{"compound": "diamond cubic silicon", "system": "tellurium-selenium pair (Te_Si–Se_Si), charge 0, atom: Se with 3 Si at 2.43 Å, part of the defect", "method": "PBEsol ΔSCF on r2SCAN geometries", "remark": "such values missed their lab check, which had only other elements; one k-point can split like atoms by about 0.3 eV; less sure, as charge may have moved towards the hole", "core-level Se 3d binding-energy shift (relative to Se on Si's site at charge 0) [eV]": -0.78}
{"compound": "2H-MoS2", "space_group": "P63/mmc", "system": "Se on S's site next to interstitial H, 2H polytype, at the measured lattice, charge -1, atom: Se with 3 Mo at 2.52 to 2.53 Å and 7 S at 3.18 to 3.24 Å, part of the defect", "method": "r2SCAN ΔSCF", "remark": "such values missed their lab check, which had only other elements", "core-level Se 3d binding-energy shift (relative to Se on S's site at charge 0) [eV]": -0.16, "initial-state part of the Se 3d shift (relative to Se on S's site at charge 0) [eV]": -0.13, "final-state (screening) part of the Se 3d shift (relative to Se on S's site at charge 0) [eV]": -0.03}